Calculated properties

r2SCAN ΔSCF on HSE06 geometries run on Si3N4/Al0.25Ga0.75N (polar faces), Si atom (bonded to 4 N at 1.66 to 1.76 Å; 3.4 Å from the defect's centre; 3.3 Å into the amorphous Si3N4 from the interface at the N face (000-1) of Al0.25Ga0.75N) at an N vacancy (charge -1; 4.0 Å into the amorphous Si3N4 from the interface at the N face (000-1) of Al0.25Ga0.75N) in a stack (remark: atoms' shifts narrowly missed their lab check; one small model of the interface; a bond of the stack has broken; the frozen core made Si's shifts 12% too large in test molecules) finished: defect-induced shift in the Si 2p binding energy of the same atom = -0.32 eV
PBEsol ΔSCF on HSE06 geometries run on SiO2 on the polar planes of SiC (4H polytype), Si atom (bonded to 4 C at 1.86 to 1.89 Å; 2.5 Å from the defect's centre; 1.4 Å into the 4H-SiC from the interface at the C face (000-1) of 4H-SiC) at a C dangling bond (backed by three Si) with added NH2 (charge 0; 0.6 Å into the amorphous SiO2 from the interface at the C face (000-1) of 4H-SiC) in a stack (remark: atoms' shifts narrowly missed their lab check; one small model of the interface; the frozen core made Si's shifts 12% too large in test molecules) finished: defect-induced shift in the Si 2p binding energy of the same atom = -0.08 eV, initial-state component of the Si 2p CLS vs. the same atom in the defect-free cell = -0.04 eV, final-state relaxation contribution to the Si 2p BE shift vs. the same atom with no defect = -0.04 eV
HSE06 ΔSCF run on SiO2/Si3N4 stack, Si atom (bonded to 4 O at 1.58 to 1.80 Å; 2.7 Å from the defect's centre; 3.3 Å into the amorphous SiO2 from the interface) at an O vacancy (charge +2; 5.2 Å into the amorphous SiO2 from the interface) in a stack (remark: atoms' shifts narrowly missed their lab check; one small model of the interface; the frozen core made Si's shifts 12% too large in test molecules; includes this model's interface dipole; not converged with the cell's size) finished: Si 2p core-electron binding energy shift (ΔCEBE), zeroed at the interior average of the amorphous Si3N4 film without the defect = 3.31 eV
r2SCAN ΔSCF on HSE06 geometries run on Si4O5N2 on Si(001), Si atom (bonded to 4 O at 1.62 to 1.63 Å; 1.8 Å from the defect's centre; 4.2 Å into the amorphous Si4O5N2 from the interface) at an N vacancy (charge 0; spin moment 1 μB; 3.0 Å into the amorphous Si4O5N2 from the interface) in a stack (remark: atoms' shifts narrowly missed their lab check; one small model of the interface; the mean of any spin-split line; atoms move off their sites; the frozen core made Si's shifts 12% too large in test molecules) finished: defect-induced shift in the Si 2p binding energy of the same atom = 0.17 eV
r2SCAN ΔSCF on HSE06 geometries run on SiO2 on (001) silicon (model 3), Si atom (bonded to 2 O at 1.62 to 1.65 Å and 2 Si at 2.31 to 2.32 Å; bonded to the added O; 2.5 Å into the Si from the interface) at a regular Si-Si bond with added O (charge 0; 1.5 Å into the Si from the interface) in a stack (remark: atoms' shifts narrowly missed their lab check; one small model of the interface; the frozen core made Si's shifts 12% too large in test molecules) finished: defect-induced shift in the Si 2p binding energy of the same atom = 0.98 eV
r2SCAN ΔSCF run on hafnon (hafnium orthosilicate), silicon-on-hafnium antisite adjacent to yttrium incorporated on the hafnium sublattice, charge -1, atom: Si with 5 O at 1.72 to 1.98 Å and 1 Si at 2.59 Å, part of the defect (remark: such values missed their lab check; the frozen core may make Si's shifts 10 to 20% too large) finished: ΔEB(Si 2p) relative to the perfect crystal = 2.16 eV, initial-state contribution to the Si 2p core-level shift relative to the perfect crystal = 2.52 eV, final-state contribution to the Si 2p core-level shift relative to the perfect crystal = -0.36 eV
HSE06 ΔSCF run on Hf0.5Zr0.5O2/SiO2 gate stack on Si(001), Si atom (bonded to 1 H at 1.45 Å and 3 O at 1.61 to 1.71 Å; bonded to the added H; 1.2 Å into the amorphous SiO2 from the SiO2/Hf0.5Zr0.5O2 interface nearest the channel's lower face) at interstitial H (charge -1; 2.2 Å into the amorphous SiO2 from the SiO2/Hf0.5Zr0.5O2 interface nearest the channel's lower face) in a stack (remark: atoms' shifts narrowly missed their lab check; one small model of the interface; the frozen core made Si's shifts 12% too large in test molecules; includes this model's interface dipole) finished: ΔBE(Si 2p) vs. the interior mean of defect-free Si = 2.74 eV
r2SCAN ΔSCF run on monoclinic HfO2 (P21/c), Si on Hf's site next to interstitial Li, charge -1, atom: Si with 3 O at 1.71 to 1.77 Å and 1 Li at 2.21 Å, part of the defect (remark: such values missed their lab check; the frozen core may make Si's shifts 10 to 20% too large) finished: Si 2p BE shift referenced to the silicon-on-hafnium defect with charge 0 = -3.25 eV, initial-state Si 2p binding-energy shift with respect to the Si_Hf defect with charge 0 = -3.08 eV, final-state component of the Si 2p CLS (vs. Si_Hf with q = 0) = -0.17 eV
PBEsol ΔSCF on HSE06 geometries run on SiO2 on the polar faces of GaN, Si atom (bonded to 3 O at 1.56 Å; 2.1 Å from the defect's centre; 3.9 Å into the amorphous SiO2 from the interface at the Ga face (0001) of GaN) at an O vacancy (charge +2; 2.5 Å into the amorphous SiO2 from the interface at the Ga face (0001) of GaN) in a stack (remark: atoms' shifts narrowly missed their lab check; one small model of the interface; a bond of the stack has broken; this charge may be bound only by the small cell; a final state kept from drawing electrons into an empty level; the frozen core made Si's shifts 12% too large in test molecules) finished: defect-induced shift in the Si 2p binding energy of the same atom = 2.39 eV, initial-state component of the Si 2p CLS vs. the same atom in the defect-free cell = 2.55 eV, final-state relaxation contribution to the Si 2p BE shift vs. the same atom with no defect = -0.16 eV
PBEsol ΔSCF on HSE06 geometries run on Si3N4 on Si(001), Si atom (bonded to 1 N at 1.82 Å and 2 Si at 2.36 to 2.45 Å; 3.2 Å from the defect's centre; 1.0 Å into the Si from the interface) at an N vacancy with added H (charge 0; 0.3 Å into the amorphous Si3N4 from the interface) in a stack (remark: atoms' shifts narrowly missed their lab check; one small model of the interface; atoms move off their sites; the frozen core made Si's shifts 12% too large in test molecules) finished: defect-induced shift in the Si 2p binding energy of the same atom = -0.72 eV, initial-state component of the Si 2p CLS vs. the same atom in the defect-free cell = -0.28 eV, final-state relaxation contribution to the Si 2p BE shift vs. the same atom with no defect = -0.44 eV
PBEsol ΔSCF on HSE06 geometries run on SiO2/Si0.75Ge0.25(001) strained to Si, Si atom (bonded to 3 Si at 2.33 to 2.34 Å and 1 Ge at 2.37 Å; 2.6 Å from the defect's centre; 8.9 Å into the Si0.75Ge0.25 from the interface) at interstitial H (charge -1; 8.9 Å into the Si0.75Ge0.25 from the interface) in a stack (remark: atoms' shifts narrowly missed their lab check; one small model of the interface; the alloy is an ordered stand-in; the frozen core made Si's shifts 12% too large in test molecules) finished: defect-induced shift in the Si 2p binding energy of the same atom = -0.46 eV, initial-state component of the Si 2p CLS vs. the same atom in the defect-free cell = -0.43 eV, final-state relaxation contribution to the Si 2p BE shift vs. the same atom with no defect = -0.03 eV
PBEsol ΔSCF on HSE06 geometries run on commensurately grown Si0.75Ge0.25 on the (001) surface of silicon, Si atom (bonded to 3 Si at 2.36 to 2.50 Å; 2.0 Å from the defect's centre; 7.8 Å into the Si from the other interface) at a Si vacancy (charge 0; 7.5 Å into the Si from the interface) in a stack (remark: atoms' shifts narrowly missed their lab check; one small model of the interface; the frozen core made Si's shifts 12% too large in test molecules; includes this model's interface dipole) finished: Si 2p core-level shift relative to the mean binding energy inside defect-free Si0.75Ge0.25 = -0.07 eV, initial-state component of the Si 2p binding-energy shift, referenced to the average peak position inside the pristine Si0.75Ge0.25 = 0.38 eV, total Si 2p BE shift minus its initial-state part (ref. mean line inside defect-free Si0.75Ge0.25) = -0.45 eV
PBEsol ΔSCF on r2SCAN geometries run on 4H-SiC (P63mc), Ti on Si's site next to a vacancy of C, 4H polytype, charge +2, on the C site with 4 Si at 1.88 to 1.90 Å and the Si site with 4 C at 1.88 to 1.89 Å, atom: Si with 3 C at 1.84 to 1.86 Å, 2.0 Å from the defect (remark: such values missed their lab check; the frozen core may make Si's shifts 10 to 20% too large) finished: Si 2p core-level shift relative to the same site in the perfect crystal = 0.87 eV, Si 2p core-level binding energy shift relative to the average over Si sites in the perfect crystal = 0.89 eV
HSE06 ΔSCF run on amorphous SiO2 on an amorphous InGaZnO4 substrate (structural model 2), Si atom (bonded to 3 O at 1.60 to 1.63 Å and 1 N at 1.74 Å; bonded to the added N; 3.3 Å into the amorphous SiO2 from the interface) at an O vacancy with added N (charge +1; 1.6 Å into the amorphous SiO2 from the interface) in a stack (remark: atoms' shifts narrowly missed their lab check; one small model of the interface; the frozen core made Si's shifts 12% too large in test molecules) finished: Si 2p core-electron binding energy shift (ΔCEBE), zeroed at the interior average of the amorphous SiO2 film without the defect = -0.01 eV
HSE06 ΔSCF run on HfO2/SiO2 on Si0.75Ge0.25(001) strained to Si, Si atom (bonded to 2 H at 1.48 to 1.50 Å, 1 O at 1.65 Å and 1 Ge at 2.38 Å; bonded to the added H; 0.3 Å into the amorphous SiO2 from the Si0.75Ge0.25/SiO2 interface at the channel's lower face) at interstitial H (charge -1; 1.3 Å into the amorphous SiO2 from the Si0.75Ge0.25/SiO2 interface at the channel's lower face) in a stack (remark: atoms' shifts narrowly missed their lab check; one small model of the interface; the alloy is an ordered stand-in; the frozen core made Si's shifts 12% too large in test molecules; includes this model's interface dipole) finished: Si 2p core-level shift relative to the mean binding energy inside defect-free Si0.75Ge0.25 = 0.72 eV
r2SCAN ΔSCF on HSE06 geometries run on HfO2/SiO2 gate stack on Si(001), Si atom (bonded to 3 O at 1.61 to 1.63 Å and 1 Si at 2.38 Å; 1.3 Å from the defect's centre; 2.3 Å into the amorphous SiO2 from the SiO2/HfO2 interface nearest the channel's upper face) at an O vacancy (charge 0; 2.1 Å into the amorphous SiO2 from the SiO2/HfO2 interface nearest the channel's upper face) in a stack (remark: atoms' shifts narrowly missed their lab check; one small model of the interface; the frozen core made Si's shifts 12% too large in test molecules) finished: defect-induced shift in the Si 2p binding energy of the same atom = -0.64 eV
PBEsol ΔSCF on HSE06 geometries run on commensurately grown Si0.5Ge0.5 on the (001) surface of silicon, Si atom (bonded to 3 Si at 2.35 to 2.49 Å; 2.1 Å from the defect's centre; 0.6 Å into the Si from the interface) at a Si vacancy (charge 0; 2.0 Å into the Si from the interface) in a stack (remark: atoms' shifts narrowly missed their lab check; one small model of the interface; the frozen core made Si's shifts 12% too large in test molecules; includes this model's interface dipole) finished: Si 2p core-level shift relative to the mean binding energy inside defect-free Si0.5Ge0.5 = -0.22 eV, initial-state component of the Si 2p binding-energy shift, referenced to the average peak position inside the pristine Si0.5Ge0.5 = 0.26 eV, total Si 2p BE shift minus its initial-state part (ref. mean line inside defect-free Si0.5Ge0.5) = -0.48 eV